Calculations on Rb$_2$K$_2$AgAuP$_2$ [Pm, no. 6] with HSE06 hybrid DFT yield a formation energy of -0.42 eV per atom.

Calculations on Cs$_2$TiWN$_4$ [I$\bar{4}$, no. 82] with DFT (PBEsol) yield a formation energy of -0.89 eV per atom.

Calculations on CoK5O2Se [#123] with HSE06 hybrid DFT (remark: doubtful: it includes the strain energy of another functional's geometry) yield a formation energy of -1.23 eV per atom.

Calculations on IrCuNi$_2$Al$_4$ [R$\bar{3}$m, no. 166] with DFT (PBEsol) yield a formation energy of -0.63 eV per atom.